Simulation summary

Task: estimate the r²SCAN+rVV10//rev-vdW-DF2 result for WOF4* + Al* → WOF3* + AlF* on W(110) (remark: this method puts whole depositions too far uphill).
Answer: surface reaction energy ΔE, each adsorbate in its own cell -1.58 eV